{"compound": "alpha-Al2O3", "space_group": "R-3c", "observed": "electronic permittivity = 3.1 (single crystal, 300 K)", "method": "r2SCAN meta-GGA", "high-frequency relative permittivity": 3.06, "lowest zone-centre optical mode frequency [cm^-1]": 306, "max. Gamma-point phonon frequency (incl. LO/TO splitting) [cm^-1]": 906, "mean polar phonon frequency [cm^-1]": 461}
{"compound": "TeSeO4", "space_group": "P21, No. 4", "method": "r²SCAN+rVV10", "low-frequency dielectric constant": 27.0}